Task: estimate the r2SCAN+rVV10 result for the etch step (*O)3Si(NH2) + HCl(g) → (*O)2SiCl(NH2) + *OH (HCl breaking the Si-O back bond) on α-cristobalite SiO₂(101) at a single-silanol coverage of 4.9 groups/nm² (1.63 nm² slab model) (remark: this method missed its lab check on barriers; a higher saddle may lie on the way; a proton is already shared or passed in the adsorbed state).
Answer: Ea (from the adsorbed state) 1.94 eV and overall reaction barrier, taken as the greatest climb from any state to one after it 1.94 eV